- B2NbZr in C2, gallium replacing boron (9-fold site), 1 in every 14 substituted: r2SCAN+SOC N(E) within ~0.4 eV of EF 0.375 states/eV per atom
- Ge4NiPt3Y2 in C222: DFT-r2SCAN N(E) within ~0.4 eV of EF 0.514 states/eV per atom